Simulation summary

crystal, space group, functional, result
LaNiSnSi, #63, r2SCAN meta-GGA, formation energy per atom -0.8 eV atom⁻¹
Zr₃Ga₅, #63, r2SCAN meta-GGA, unscreened free-electron (Drude) plasma energy 3.17 eV; smallest eigenvalue of the unscreened plasma frequency tensor 2.90 eV; lowest plasmon excitation energy 15.61 eV; solar-weighted absorptance of an optically thick sample 46 %; T_lum (film thickness 10 nm) 23 %; spectral width of the hyperbolic regime 0.00 eV
Y₃Ga₃AlGe₂, #189, r2SCAN meta-GGA, closest Ga–Al contact distance 2.71 angstrom; closest Ga–Ge contact distance 2.75 angstrom; closest Y–Al contact distance 2.90 angstrom
MgIn₄SnS₈, #160, r2SCAN meta-GGA, absorptive part of the interband relative permittivity at 3 eV 4.1; absorptive part of the interband relative permittivity at 5 eV 9.0